{"formula": "C11b MoSi2 (112)[1-10] symmetric tilt GB with Ta on Mo sites", "case": "solute coverage of 2.44 nm⁻²", "xc": "r2SCAN meta-GGA", "shortest Ta–Si interatomic distance [Å]": 2.61, "Bader partial charge on the Ta solute [e]": 1.02, "extra boundary-normal displacement of the grains compared with the clean boundary (positive = expansion) [Å]": 0.05}